DFT results

At the r2SCAN+rVV10 level, monoclinic (P21/c) Hf0.5Zr0.5O2 with Y on 18.8% of the cation sites and compensating vacancies on 4.69% of the O sites (stress-free, one quasi-random Hf13Zr13Y6O61 cell) (remark: not checked against measurements; the polar phase is strongly distorted; a more distorted form of the stress-free polar phase is lower) shows an energy relative to the polar orthorhombic Pca2_1 phase of -9.5 meV per formula unit.
At the rev-vdW-DF2 level, acac adsorbed on Si-terminated CoSi2(111) precovered with 4.0 Si per nm² (1.49 nm² cell, acac: acetylacetonate) (remark: this method missed its lab check on clean surfaces; the surface itself rearranges; the clean surface's cell may differ in width) shows a ΔΔE_ads vs. clean surface (positive = weaker binding) of -0.36 eV.
At the rev-vdW-DF2 level, hexagonal Ni5P2 (space group P63cm) (remark: has imaginary modes) shows a volume of 10.8 Å3/atom.
At the r2SCAN + transition-state theory with a kT/h prefactor level, silicon dangling bond with two Si neighbors and one O neighbor, near the interface between Si(001) and HfSiO4 (0.6 Å into the Si from interface 2, the lower (001) face of Si against HfSiO4, total charge 0, reaction: Si-H → bare Si + H in a nearby bond) (remark: one path at one site in one model; the same calculation in HSE06 missed its lab check) shows a base-10 logarithm of the zero-point-corrected forward rate in s⁻¹ at 125 °C of -20.3 and a base-10 logarithm of the zero-point-corrected forward rate in s⁻¹ at 400 °C of -6.5.
At the GGA-PBEsol level, the band of the O-H stretch of hydrogen-bonded OH bonded to two Hf (the lower in wavenumber of 2 such; one mode per cell) at the reacting site after the step O-H* + SiMe3(NMe2) → O-SiMe3* + HNMe2 on hydroxylated (001) surface of monoclinic HfO2 with 7.6 bridging OH groups per nm² (in-plane cell area of 1.1 nm²) (remark: not checked against measurements; the product may have lower forms; rough, from few k-points) shows an infrared intensity per cell, sum of the two in-plane polarizations of 2300 km/mol.
At the r2SCAN+rVV10 level, ZnO in the flat-layer P6_3/mmc-type hexagonal structure (planarity imposed), 50% of cation sites occupied by Mg (fully relaxed Zn24Mg24O48 supercell, one special quasi-random structure) shows a mean Bader net atomic charge on zinc of 1.30 e, a mean Bader net atomic charge on magnesium of 1.74 e and a mean Bader net atomic charge on oxygen of -1.52 e.
At the ωB97M-V//ωB97X-D3(BJ) level, gaseous BeMe2 (name: dimethylberyllium) shows a ΔE for cation relaxation from the neutral equilibrium structure of -0.45 eV.
At the LAK on r2SCAN geometries level, an O atom (bonded to 2 In, 1 Ga and 1 Zn; 2.91 Å from the defect) at an O vacancy (charge +2; the missing O was bonded to 3 In and 1 Ga; nearest metals In at 2.4 Å, In at 2.6 Å, Ga at 2.7 Å, In at 3.0 Å and Zn at 3.6 Å) in reduced-density amorphous InGaZnO4 (ρ = 4.75 g cm⁻³) (remark: such values missed their lab check; a learned potential made the glass; the structure isn't a minimum in HSE06; includes a lasting rearrangement of the glass) shows a ¹⁷O C_Q of 1.18 MHz.
At the rev-vdW-DF2 level, the AlF/W(110) adsorption system (remark: this method missed its lab check) shows an adsorption energy ΔE_ads (exothermic negative) of -2.65 eV and a formation energy referenced to solid Al and gas-phase HF and H2 of -2.59 eV.
According to r²SCAN, an O atom (bonded to 1 In and 3 Zn at 1.97 to 2.20 Å) in amorphous In-Ga-Zn oxide (In:Ga:Zn = 1:1:4) (defect-free, quenched sample 1) (remark: such values missed their lab check; a learned potential made the glass) has a ¹⁷O C_Q of 3.32 MHz and an electric field gradient asymmetry parameter of 0.80.
At the rev-vdW-DF2 level, the (102) surface of Ni2Si (space group Pnma) (outer planes as cut: Si/Ni/Ni/Ni2 at depths of 0.0/0.2/0.7/1.1 Å, axes: 5.0 × 3.7 × 7.0 Å) (remark: not checked against measurements) shows a specific surface energy (at mid-range chemical potentials) of 2.55 J/m2, a specific surface energy (Si-poor limit) of 2.40 J/m2 and a specific surface energy (Si-rich limit) of 2.70 J/m2.
At the LDA level, a perovskite superlattice with SrTiO3 and LaScO3 layered parallel to the (111) plane (1 and 1 cation planes in turn, stress-free, space group Pc, pseudocubic axes a ≤ b ≤ c, single domain at 0 K and fixed strain) (remark: the same calculation in r2SCAN+rVV10 missed its lab check; the cell is polar, so this may be a frozen ferroelectric's response; omits the quantum motion that keeps real SrTiO3 non-polar) shows a dielectric constant perpendicular to the layers from a finite difference between ±1 MV/cm of 41.0, a polarization induced by 1 MV/cm (normal to the layers, in the stiffer sense) of 3.53 μC/cm², an energy density stored at 1 MV/cm (normal to the layers, in the stiffer sense) of 1.75 J/cm³, a polarization induced by 1 MV/cm (normal to the layers, in the softer sense) of 3.56 μC/cm² and an energy density stored at 1 MV/cm (normal to the layers, in the softer sense) of 1.77 J/cm³.
According to GGA-PBEsol, cleavage through a sheet of interstitial H in the (0001) plane of Co (space group P63/mmc) (9.56 H per nm² or 1 per 2 primitive cells of the plane, neutral cell, cut between atomic planes 1.98 Å apart) (remark: not checked against measurements) has a change in rigid work of separation per H atom relative to the pure crystal of -0.56 eV, a theoretical cohesive strength for rigid-block separation of 33.0 GPa and a relative change in cohesive strength (peak traction) vs. the pure crystal of -9.1 %.
At the r2SCAN on rescaled PBEsol geometries level, a free-standing [111] NW (diameter 1.26 nm) of cubic CoAl (space group Pm-3m) (Al27Co27 per period, 54 atoms in total) (remark: functionals differ widely on its moments) shows a max. site magnetic moment of 1.27 Bohr magnetons, a minimum atomic magnetic moment m_min (negative when opposite to the largest moment) of -0.11 Bohr magnetons and a sum of local magnetic moments per 54-atom cell of 16.05 Bohr magnetons.
At the transition-state theory on rev-vdW-DF2//r2SCAN+rVV10 level, the reaction [C5H14NSi]* + RuCp2 → C5H5* + [C5H14NSi]Ru(C5H5)* (RuCp2 = bis(cyclopentadienyl)ruthenium) at a full inhibitor layer of (dimethylamino)trimethylsilane (bound by SiMe3(NMe2) → SiC5H14N* + ½ H2; 1.9 per nm²) on Ru(0001) (clean surface) (lateral cell area 1.57 nm², under 10 Pa of gas) (remark: not checked against measurements; from a constrained structure, not a true saddle; the final products' energy is unknown; with estimated vibrations) shows a log10 of the net rate per site in s⁻¹ at 150 °C, ignoring competing reactions of -33.7, a log10 of the net rate per site in s⁻¹ at 250 °C, ignoring competing reactions of -27.4 and a log10 of the net rate per site in s⁻¹ at 350 °C, ignoring competing reactions of -23.0.
According to binary-encounter-Bethe (BEB) theory on Hartree-Fock orbitals with an ωB97M-V threshold, gaseous AlMe(NiPr2) (name: (diisopropylamido)(methyl)aluminium) (remark: not checked against measurements) has a 50 eV total electron ionisation (EI) cross-section of 23.1 Å², a 70 eV total electron ionisation (EI) cross-section of 24.2 Å², a 100 eV total electron ionisation (EI) cross-section of 23.4 Å², a 200 eV total electron ionisation (EI) cross-section of 18.3 Å², a 500 eV total electron ionisation (EI) cross-section of 10.6 Å² and a 1000 eV total electron ionisation (EI) cross-section of 6.41 Å².
At the r²SCAN level, In on Ta's site in amorphous Ta36Si14N50 (mean over sites) (remark: not checked against measurements; a learned potential made the glass; some hops differ from the host atom's; only 1 site gave a value; sites were chosen for an easy hop of the host's atom) shows a solute–vacancy binding energy for an adjacent Ta vacancy (positive = attraction) of 0.86 eV.
At the GGA-PBEsol level, SrTiO3 perovskite with 2 Al on Ti sites and 1 oxygen vacancy per 8 f.u. (lowest arrangement found, stress-free, space group Amm2, pseudocubic axes a ≤ b ≤ c) (remark: not checked against measurements) shows a cell length a of 3.852 Å, a unit-cell edge length b of 3.852 Å, a c-axis lattice constant of 3.889 Å, a cell volume divided by the number of formula units of 57.71 Å3 and an average inter-octahedral bond angle at the shared anions of 171.4 deg.
At the LAK ΔSCF on r2SCAN geometries level, a Zn atom (neighbours O at 1.91, 1.93, 1.95 and 1.97 Å; nearest metal Zn at 2.78 Å; 2.51 Å from the defect) at interstitial H (charge +1; as a hydroxyl; nearest metals Zn at 2.4 Å, Zn at 2.5 Å, Zn at 2.5 Å, Zn at 2.5 Å and In at 2.6 Å) in amorphous In-Zn mixed oxide with a molar In-to-Zn ratio of 1:3 (remark: not checked against measurements; a learned potential made the glass; without the cell's charged background, about 0.2 eV higher per unit of positive charge) shows a ΔEB(Zn 2p) with respect to the pristine-film Zn average of 0.13 eV.
According to DD-r2SCAN, a Te_O center in beta-Ga2O3 (space group C2/m) (O site in a shell of 3 Ga, mean radius 1.91 Å, charge states +3 and +2 with net moments of 1 μB and 0 μB respectively) (remark: one charge is never the lowest (negative U); such values missed their lab check) has a vertical emission energy for radiative electron capture at charge state +3 of 2.21 eV and a vertical photoionization energy for electron emission from charge state +2 of 4.57 eV.
According to a collision-limit estimate on PBE0-D3(BJ), the gas-phase reaction MoF5(SMe) → MoF5 + SMe (remark: not checked against measurements) has an upper bound on log10(k∞/s⁻¹) at 200 °C of 5.0, an upper bound on log10(k∞/s⁻¹) at 300 °C of 7.5 and an upper bound on log10(k∞/s⁻¹) at 400 °C of 9.2.
According to r²SCAN, an As_i center in beta-Si3N4 (lowest-energy state along the hop path) (remark: not checked against measurements) has a min eig(Pij), elastic dipole tensor, q = -1, EF − E_VBM = 0 (positive for expansion) of 8.1 eV, an intermediate principal double-force moment of the defect (elastic dipole, positive = expansive), charge -1, Fermi level at the top of the valence band of 9.2 eV and a largest principal value of the elastic dipole tensor in charge state -1 with the Fermi level at the VBM (positive for lattice expansion) of 11.9 eV.
At the HSE level, an O vacancy in amorphous In-Ga-Zn oxide (In:Ga:Zn = 1:4:1) (mean over 9 sites with 3 Ga around the O site) (remark: a learned potential made the glass; not checked against measurements; the RPA puts such levels lower in energy; some of its traps are shallow in r2SCAN, and may ionise in a larger cell) shows a (0/2+) transition level below the conduction band of 0.12 eV.
At the harmonic transition-state theory on r2SCAN+rVV10//rev-vdW-DF2 level, the conversion of Zn(C2H5)* + H* to Zn* + C2H6* over the molybdenum (110) surface (remark: the same calculation in rev-vdW-DF2 missed its lab check on barriers; only an estimate, as no saddle converged) shows a log10(kf/s⁻¹) at 200 °C, per site at unit coverages of 2.1, a log10(kf/s⁻¹) at 300 °C, per site at unit coverages of 3.8, a log10(kf/s⁻¹) at 400 °C, per site at unit coverages of 5.0 and a 300 °C reverse rate constant per site at unit coverages, log10(k/s⁻¹) of 4.6.